Simulation summary

1. Os2RuRe in Pmm2: DFT (r2SCAN) heat of formation -0.07 eV atom⁻¹
2. ZrPt in Cmcm: DFT (PBEsol) heat of formation -1.10 eV atom⁻¹; vs observed: formation enthalpy -190 kJ/mol
3. SnIrLi2 in F-43m: DFT (r2SCAN) heat of formation -0.44 eV atom⁻¹
4. Cs2AgGeBr4Cl2 in I4/mmm: DFT (r2SCAN) heat of formation -1.29 eV atom⁻¹
5. KBaHg2Sn2 in P-3m1: DFT (r2SCAN) heat of formation -0.44 eV atom⁻¹
6. CaCu2O2 in I41/amd: DFT (r2SCAN) heat of formation -1.54 eV atom⁻¹
7. CdPoF6 in R-3: DFT (r2SCAN) heat of formation -2.36 eV atom⁻¹
8. Dy2Ni2Sn in Immm: DFT (r2SCAN) heat of formation -0.61 eV atom⁻¹
9. AlBaLi8 in R-3m: DFT (r2SCAN) heat of formation 0.00 eV atom⁻¹
10. Au3K2Ge5 in Ibam: DFT (PBE) heat of formation -0.17 eV atom⁻¹
11. PtPdSc2 in Amm2: DFT (r2SCAN) heat of formation -1.09 eV atom⁻¹
12. Ti2AgLaO6 in R3: DFT (r2SCAN) heat of formation -2.98 eV atom⁻¹
13. ZnK2Sb4 in I-42d: DFT (PBE) heat of formation -0.27 eV atom⁻¹
14. Cu2WSe4 in I-42m: rev-vdW-DF2 heat of formation -0.28 eV atom⁻¹
15. Be2Li3I7 in C2: DFT (r2SCAN) heat of formation -1.00 eV atom⁻¹
16. Be3PtTi3Si2 in P-62m: DFT (r2SCAN) heat of formation -0.68 eV atom⁻¹